Calculated properties

According to PBE, a sheet of SnBiSbTe4 (remark: doubtful) has a valence band maximum below the vacuum level of 4.5 eV.